First-principles data

formula & space group & case & functional & result \\
\hline
OsSbTe & P2$_1$/c & - & HSE & computed smallest direct band-gap energy E$_g$,dir 1.78 eV \\
Ba$_3$In$_2$O$_5$F$_2$ & I4/mmm & - & AFQMC on cohesion (with the RPA's size correction) & AFQMC atomization energy per atom 4.96 eV/atom; ratio of the correlation contribution to the total cohesive energy 37 % \\
V$_2$Si$_2$O$_7$ & P$\bar{1}$ & - & r²SCAN & heat of formation -2.80 eV/atom \\
Cu$_2$GeSeS$_2$ & Cmc2$_1$ & temperature: 1200 & PET-MAD, by classical dynamics at 300 K & linear CTE at room temperature (MD, universal potential) 13.8 10⁻⁶/K \\
rock-salt strontium telluride & - & - & AFQMC on cohesion (against r²SCAN+rVV10) & ΔE$_{coh}$ (AFQMC − DFT) -0.22 eV/atom \\
Sr2PtB10 & Pbam & - & r²SCAN & net spin moment 0.00 μ_B/atom \\
Y$_3$NiAlSe$_7$ & P6$_3$ & - & r²SCAN & largest atom-resolved magnetic moment 1.33 Bohr magnetons; J$_s$ 0.00 T; lowest energy among non-FM spin configurations, referenced to FM -29 meV per magnetic atom \\
HfFe & Pm-3m & - & r²SCAN & ρ$_{calc}$ 12.66 g/cc; formation energy ΔE$_{cp}$ relative to the most competing phases 61 meV atom⁻¹; atomisation energy per atom 5.64 eV/atom; density of states at the Fermi level 0.34 per eV per atom \\
HfZrN & P3m1 & no spin & r²SCAN & ρ$_{calc}$ 9.84 g/cc; atomisation energy per atom 6.96 eV/atom; density of states at the Fermi level 0.855 per eV per atom \\
MgNiGe$_2$O$_6$ & R3 & - & r²SCAN+U & elastic shear modulus 107 GPa; elastic modulus (E) 273 GPa \\
Mg3HgS4 & P-43m & - & G₀W₀@HSE06 & minimum direct G0W0 band gap (HSE06 starting point) 3.84 eV; E$_g$^dir − E$_g$ (HSE06+G0W0) 0.00 eV \\
TiVO4 & C2221 & - & HSE & heat of formation -2.88 eV/atom \\
NiZnAl$_4$ & I4$_1$/amd & - & r²SCAN & heat of formation -0.27 eV/atom \\
Mn$_2$CoPb(110) surface & Imm2 & - & r²SCAN & surface energy γ 0.79 J/m^2 \\
Mn5Co6Ga & Cmmm & - & r²SCAN & largest atom-resolved magnetic moment 3.02 Bohr magnetons; J$_s$ 1.70 T; Fermi-level spin polarization magnitude 84 %; lowest energy among non-FM spin configurations, referenced to FM 32 meV per magnetic atom \\
(100) RbSrCl3 surface & Pm-3m, no. 221 & - & r²SCAN+rVV10 & ionization energy 6.64 eV \\